## PbHgP2Se6 in Pc
DFT-r2SCAN results
theoretical band gap Eg: 1.6 eV

## monoclinic Cu2ZnGeS4 in Pc, #7
r2SCAN+rVV10 results
formation enthalpy: -0.6 eV/atom

## rhombohedral CaCN2 in R-3m, #166
DFT-r2SCAN results
εs: 8

## monoclinic NbI2Cl3 in P21, #4
r2SCAN+rVV10 results
magnetic moment per atom: 0.0 μ_B/atom

## monoclinic strontium scandium tantalum oxide (Sr2ScTaO6) in P21/c, #14
DFT-r2SCAN results
crystallographic density Dx: 6.30 g/cc
energy relative to the most stable decomposition products: -76 meV atom⁻¹
E_coh: 6.76 eV/atom

## ReTc5Sn2As12 in Cmc21
r2SCAN+rVV10 results
cell volume per atom: 17 Å³ per atom

## tetragonal K2SnCl2F4 in I4/mmm, #139
DFT-r2SCAN results
formation enthalpy: -2.6 eV/atom

## monoclinic NaSbS2
G0W0@r2SCAN (with r2SCAN's spin-orbit coupling added) results
theoretical minimum direct band gap (G0W0+SOC): 1.90 eV
theoretical energy difference between the lowest direct and fundamental quasiparticle gaps (G₀W₀ including spin–orbit coupling): 0.00 eV

## trigonal thallium lanthanum cadmium selenide (TlLaCd3Se5) in P3m1, #156
r2SCAN+rVV10 results
cell volume per atom: 30 Å³ per atom

## Mg2NiPtSb2 in P-4m2
r2SCAN+rVV10, from the Fermi surface results
mean plasma energy ħω_p: 5.38 eV

## AlReO2F4 in P4/mmm
r2SCAN+rVV10, from the optical spectrum results
plasma frequency of the Drude term: 4.62 eV

## orthorhombic intermetallic MgPdAl2 in Cmcm, #63
DFT-r2SCAN results
crystallographic density Dx: 4.48 g/cc
energy relative to the most stable decomposition products: 6 meV atom⁻¹
E_coh: 3.79 eV/atom
density of states at the Fermi energy: 0.28 per eV per atom

## ZrNbGe2Sb2 in P4mm
DFT-r2SCAN results
lowest principal value of ρe-ph at 300 K from the r2SCAN functional: 21.65 uOhm cm
resistivity anisotropy ρ_max/ρ_min (r2SCAN): 5.19
r2SCAN electron-phonon resistivity at 77 K in the Ziman approximation: 4.07 uOhm cm
phonon-limited (1/ρ)(dρ/dT) at T = 300 K from r2SCAN: 0.37 % per K
electron mean free time in the Drude model at 300 K: 16.6 fs
ħω_p (r²SCAN): 3.15 eV

## monoclinic NaSnIBr2 in Cc, #9
r2SCAN+rVV10 results
theoretical band gap Eg: 2.3 eV

## rhombohedral W2PSe4Cl3 in R3, #146
r2SCAN+rVV10 results
crystallographic density Dx: 5.53 g/cc
energy relative to the most stable decomposition products: 20 meV atom⁻¹
E_coh: 4.21 eV/atom

## Ca13Mg8Te7O42 in Cm
DFT-r2SCAN results
remark: without LO-TO splitting
highest phonon wavenumber at q = 0 (without LO–TO splitting): 786 cm⁻¹